Simulation summary

r2SCAN+rVV10 predicts that Tl₂BaCa₆Sn₂As₂Se₇ [P-3m1] has a shear modulus of 24 GPa and a Young's modulus of 60 GPa.
r²SCAN predicts that Mg₂Fe₃Ni₉P₇ [P-6] has a shear modulus of 66 GPa and a Young's modulus of 172 GPa.
r2SCAN+rVV10 predicts that LiYMo₆S₈ [P-1] has a shear modulus of 53 GPa and a Young's modulus of 134 GPa.
r²SCAN gives Y₁₁ThTa₃TcO₂₈ [P2] a shear modulus of 88 GPa and a Young's modulus of 222 GPa.
r²SCAN gives CuTiRuO₆ [Pna2₁] a shear modulus of 93 GPa and a Young's modulus of 240 GPa.
r²SCAN gives HZO [P2₁/c] a shear modulus of 104 GPa and a Young's modulus of 269 GPa.
r²SCAN predicts that KNb₁₃O₃₃ [P1] has a shear modulus of 64 GPa and a Young's modulus of 168 GPa.
GGA-PBEsol predicts that Hf₅Te₄ [I4/m] has a shear modulus of 42 GPa and a Young's modulus of 109 GPa.
r2SCAN+rVV10 predicts that CsCuMgTe₂ [I-4m2] has a shear modulus of 16 GPa and a Young's modulus of 40 GPa.
r2SCAN+rVV10 gives B₂ONF [Cmcm] a shear modulus of 27 GPa and a Young's modulus of 69 GPa.
r²SCAN predicts that BaLaSiN₃ [Cmce] has a shear modulus of 45 GPa and a Young's modulus of 120 GPa.
r²SCAN predicts that CuZn7Be7InS16 [R3m] has a shear modulus of 43 GPa and a Young's modulus of 110 GPa.
r²SCAN gives Ru2GaAlSi [I4mm] a shear modulus of 132 GPa and a Young's modulus of 328 GPa.
r²SCAN predicts that Li₆Sr₂PbO₆ [R-3] has a shear modulus of 52 GPa and a Young's modulus of 130 GPa.
r²SCAN gives LaO(O₂) [Cmcm] a shear modulus of 38 GPa and a Young's modulus of 101 GPa.
r2SCAN+rVV10 gives In3Se2 [R-3m] a shear modulus of 21 GPa and a Young's modulus of 54 GPa.